Calculations on interstitial H in a non-crystalline In-Ga-Zn mixed oxide (In:Ga:Zn = 1:2:1 by moles of metal) (q = -1, O–H group with O–Ga = 1.85 Å, O–Zn = 2.10, 2.23 Å, H···O = 1.51 Å to the next O) with r2SCAN meta-GGA (remark: a learned potential made the glass; this method's wavenumbers just missed their lab check) yield a harmonic ν(O-H) of 2681 cm^-1, an interatomic distance of the O–H bond of 1.017 Å and a Q_B(H) of 0.62 e. Calculations on interstitial H in a non-crystalline In-Ga-Zn mixed oxide (In:Ga:Zn = 1:1:2 by moles of metal) with HISS (remark: a learned potential made the glass; not checked against measurements) yield a standard deviation across samples of the (+1/-1) charge transition level, using the most stable site for each charge state (hydride only for charge -1) of 0.13 eV. Calculations on an F atom (in F4Mo; bonded to Mo, and to Si of the surface) of reacted MoF6 (split into F4Mo (on Co and Si) and 2 × F (on Si)) on Si-terminated bare CoSi2(111) surface (outermost trilayer Si-Co-Si) (at a coverage of 0.91/nm²) with r2SCAN ΔSCF on r2SCAN+rVV10 geometries (remark: not checked against measurements; other products may be lower) yield a F 1s binding energy plus the adsorbate-free surface's work function minus the 1s binding energy of F bonded to Mo in gaseous MoF6 of -2.26 eV, an initial-state contribution to the F 1s core-level shift relative to F bonded to Mo in gas-phase MoF6, with the work function of the adsorbate-free surface added of -0.01 eV and a final-state term of ΔBE(F 1s) vs. F bonded to Mo in gas-phase MoF6, after adding the work function Φ of the adsorbate-free surface of -2.25 eV. Calculations on O2* on NiSi(010) (Ni/Si termination, cell with b < a < c) with RPBE//rev-vdW-DF2 (remark: the same calculation in rev-vdW-DF2 missed its lab check on binding energies; some starts fell apart, so it may be short-lived) yield a harmonic-oscillator adsorption free energy at 10 Pa, 200 °C of -1.36 eV, a harmonic-oscillator adsorption free energy at 10 Pa, 300 °C of -1.12 eV and a harmonic-oscillator adsorption free energy at 10 Pa, 400 °C of -0.88 eV. Calculations on the gas-phase dissociative electron attachment e⁻ + Co(MeCp)(CO) → Co(MeCp)⁻ + CO with r2SCAN-D4//ωB97X-D3(BJ) (remark: not checked against measurements) yield a thermochemical reaction threshold ΔE(0 K) of 1.69 eV. With r2SCAN meta-GGA, we obtain for heavily doped Ge (Fd-3m) with Al substituting for 1.85% of the host atoms (8.1×10²⁰ cm⁻³) (ordered neutral dopants, r2SCAN lattice parameters of the pristine host, site symmetry -43m) (remark: not checked against measurements) an interatomic distance from Al averaged over its first nearest neighbors (1NN) of 2.447 Å, a displacement of the Al atom from its ideal lattice site of 0.00 Å and an avg. NN bond length of the replaced host atom (undoped) of 2.458 Å. With binary-encounter-Bethe (BEB) theory on Hartree-Fock orbitals with an ωB97M-V threshold, we obtain for gaseous MoH4 (name: molybdenum tetrahydride) (remark: not checked against measurements; Hartree-Fock's electronic state may differ from DFT's) a maximum total ionisation cross section by electron impact of 7.15 Å² and an electron energy at the ionization cross section maximum of 66 eV. With RPBE, we obtain for fcc Cu Σ3(111)[1-10] symmetrical tilt grain boundary with Mg solute (areal solute density 1/0.66 nm⁻²) (remark: only its sign in r2SCAN was checked against measurements) a Δ(2γ_int) per solute atom in the Rice-Wang model, solute at its most stable site on either fracture surface (negative = embrittling) of -0.36 eV.